Calculated properties

Q: What does GGA-PBEsol give for tin on the arsenic site in La<sub>2</sub>AsSe (I4<sub>1</sub>/amd, #141) (1 in 8)?
A: The density of electronic states g(E) within roughly 0.4 eV on either side of the Fermi level is 0.401 states/eV per atom.

Task: estimate the r²SCAN result for Ta<sub>4</sub>Co<sub>3</sub>Ru<sub>5</sub>Al<sub>4</sub> (P-43m, #215).
Answer: magnetization M 0.19 Bohr magnetons per atom